First-principles data

Within DFT (PBEsol), hexagonal neodymium oxide is found to have a density of 7.714 g/cm³ and a lattice constant c of 5.880 Å. Experiment gives Nd2O3 (P-3m1) a density of 7.2 g/cm³ and a = 3.848, c = 6.002 Å (hexagonal).

Within G0W0+BSE, C20H20S2 in P-1 is found to have a binding energy of the lowest direct exciton of 0.929 eV, an energy of the lowest bright exciton of 3.916 eV and a refractive index at 589 nm with excitons of 1.827.